First-principles data

[DFT (r2SCAN)] TiB2 [P6/mmm, #191], migration of the H interstitial, rate-limiting transition state for 3D diffusion, H adjacent to 2 B: nearest H–B separation = 1.25 Å, H offset from the nearest ideal B position = 1.10 Å, H hop length = 1.36 Å